Crystal; Space group; Case; Functional; AMSET-calculated hole mobility μh at 600 K [cm²/(V s)]; Hole drift mobility along the second-best axis at T = 600 K from AMSET [cm²/(V s)]; POP share of the total hole scattering rate at 600 K (pure crystal) [%]; Inverse hole lifetime due to polar phonons in the impurity-free crystal at 600 K [per ps]; μh (p = 10¹⁹ cm⁻³, 600 K, AMSET) [cm²/(V s)]; p-type conductivity at p = 10¹⁹ cm⁻³ and 600 K (AMSET) [S/cm]
Cu2 Te4 Ti1 Zn1; No. 111; temperature: 600, bands: hse06, carriers: holes, doping: 19; AMSET without the carriers' screening of phonons (r²SCAN's bands fitted to HSE06's, with spin-orbit coupling); 45; 66; 91; 56.4; 33; 52
MgHg3As16; P1; temperature: 600, bands: hse06, carriers: holes, doping: 19; AMSET without the carriers' screening of phonons (r²SCAN's bands fitted to HSE06's, with spin-orbit coupling); 7; 5; 73; 134.4; 6; 10
molybdenum(IV) telluride; No. 166; temperature: 600, bands: hse06, carriers: holes, doping: 19; AMSET without the carriers' screening of phonons (r²SCAN's bands fitted to HSE06's, with spin-orbit coupling); 91; 135; 88; 15.3; 51; 82
As1 Cd4 Sb3; No. 4; temperature: 600, bands: hse06, carriers: holes, doping: 19; AMSET without the carriers' screening of phonons (r²SCAN's bands fitted to HSE06's, with spin-orbit coupling); 119; 105; 97; 47.0; 103; 166